r2SCAN predicts that tetragonal Ta14WMo (P4/mmm) has a reflectance (450 nm) of 45 %, a reflectance (550 nm) of 42 %, a reflectance (633 nm) of 46 % and a reflectance (650 nm) of 48 %. r2SCAN gives TaNb2B2 (P4/mbm) a reflectance (450 nm) of 52 %, a reflectance (550 nm) of 54 %, a reflectance (633 nm) of 53 % and a reflectance (650 nm) of 53 %.